CaAu6 [C2/c], (20-1) surface by DFT-r2SCAN -> surface energy 0.91 J/m2
Cd2TiO4 [Fd-3m], (110) surface by DFT-r2SCAN -> surface energy 1.17 J/m2
Gd2Al3 [Fdd2], (101) surface by DFT-r2SCAN -> surface energy 1.33 J/m2
Zr3Si [P42/n], (310) surface by DFT-r2SCAN -> surface energy 1.96 J/m2